Simulation summary

Compound; Case; Functional; Rise of the SiF (at 103.3 fs) [Å]; Rise of the SiF (at 131.8 fs) [Å]
F-substituted H:Si(100)-(2×1) (0.8 F/nm² replacing H, originally one H per dimer atom); recoil ejection of SiF from the surface, individual trajectory after a 8.685 eV surface-normal kick toward the vacuum on SiF as a whole, linked to the slab by 3 Si–Si bonds, its Si located 1.51 Å below the uppermost atom, 1.18 nm² cell at 0 K; r²SCAN molecular dynamics; 3.51; 4.00